When the transition state of the gas-phase reaction Ru(dmpd)2 + Si(NH2)4 → Ru(dmpd)(NH2) + Si(NH2)3(CH(C(CH2)(CH3))2) (singlet path; second reactant: a molecular model of an amino group; surface modeled: silicon nitride; dmpd: 2,4-dimethylpentadienyl) is calculated with ωB97X-D3(BJ) (remark: another of the model's groups binds in the highest saddle, which may lie too low), the Si-C distance (forming bond) is 2.56 Å and the Si-C Mayer bond order (forming bond) is 0.35. When the intermediate in the aqueous cleavage of the Si-C bond of SiF3-CH2Cl (a cluster model of a low-k film, as made or after a plasma) by acid hydrolysis with H3O⁺ (3 further explicit waters, etchant at 1 mol/L, associative path; at this point: adduct) is calculated with B3LYP-D4/C-PCM, the Si-C distance (bond to the leaving group) is 1.886 Å, the Si-O distance (new bond) is 1.692 Å and the angle between the new bond and the bond to the leaving group is 122 degrees. When the transition state for the gas-phase silylation reaction Pt(CH3)2(CO)2 + Si2H6 → Pt(SiH3)(CH3)(CO)2 + SiH3CH3 (singlet path, step 1 of 2) is calculated with ωB97X-D3(BJ), the Si-C distance (bond that the reaction forms) is 3.01 Å and the Si-C Mayer bond order (bond that the reaction forms) is 0.03.